| Compound | System | Functional | Remark | Log10 of the desorption rate constant in s⁻¹ (200 °C) | Log10 of the desorption rate constant in s⁻¹ (300 °C) | Log10 of the desorption rate constant in s⁻¹ (400 °C) |
|---|---|---|---|---|---|---|
| MoOBr₃ on Mo(111) | - | detailed balance with unit sticking on r2SCAN+rVV10//rev-vdW-DF2 | the same calculation in rev-vdW-DF2 missed its lab check on binding energies; some starts fell apart, so it may be short-lived | -45.5 | -34.3 | -26.5 |
| SiH₄ on Ru(10-11) | - | detailed balance with unit sticking on optB88-vdW//rev-vdW-DF2 | the same calculation in rev-vdW-DF2 missed its lab check on binding energies; some starts fell apart, so it may be short-lived | -7.7 | -3.8 | -1.1 |
| Cu(hfac)2 adsorbed on Cu(111) | hfac: hexafluoroacetylacetonate | detailed balance with unit sticking on r2SCAN+rVV10//rev-vdW-DF2 | the same calculation in rev-vdW-DF2 missed its lab check on binding energies | -4.2 | -0.5 | 2.1 |
| N(CH₃)₃ on Ni(111) | - | detailed balance with unit sticking on optB88-vdW//rev-vdW-DF2 | the same calculation in rev-vdW-DF2 missed its lab check on binding energies | 5.0 | 7.0 | 8.4 |
| Ti(CH3CH(CH3)O)4 adsorbed on Si-terminated C49-TiSi2(021) (axes a < c < b) | - | detailed balance with unit sticking on r2SCAN+rVV10//rev-vdW-DF2 | the same calculation in rev-vdW-DF2 missed its lab check on binding energies | -0.4 | 3.4 | 6.0 |
| CoI₂ on Co(0001) | - | detailed balance with unit sticking on optB88-vdW//rev-vdW-DF2 | the same calculation in rev-vdW-DF2 missed its lab check on binding energies | -25.3 | -17.9 | -12.7 |
| CH₃CCC(CH₃)O on the Al/Ni-terminated (110) surface of NiAl | - | detailed balance with unit sticking on optB88-vdW//rev-vdW-DF2 | the same calculation in rev-vdW-DF2 missed its lab check on binding energies | -7.7 | -3.0 | 0.4 |
| AlCpCl2 adsorbed on Al/Ir-terminated IrAl(110) | - | detailed balance with unit sticking on rev-vdW-DF2 | this method missed its lab check on binding energies | -13.7 | -7.9 | -3.9 |
| O2 adsorbed on Ir(111) | - | detailed balance with unit sticking on RPBE//rev-vdW-DF2 | the same calculation in rev-vdW-DF2 missed its lab check on binding energies | 8.0 | 9.5 | 10.5 |
| CO on Ru/Si-terminated RuSi(110) (CsCl prototype) | - | detailed balance with unit sticking on rev-vdW-DF2 | this method missed its lab check on binding energies | -2.3 | 0.8 | 3.0 |
| SiHI3 adsorbed on Si-terminated NiSi2(111) | - | detailed balance with unit sticking on optB88-vdW//rev-vdW-DF2 | the same calculation in rev-vdW-DF2 missed its lab check on binding energies | 9.2 | 10.5 | 11.4 |
| SiH₂Br₂ on Si-terminated Mo₃Si(110) | - | detailed balance with unit sticking on r2SCAN+rVV10//rev-vdW-DF2 | the same calculation in rev-vdW-DF2 missed its lab check on binding energies; some starts fell apart, so it may be short-lived | -1.4 | 1.8 | 4.0 |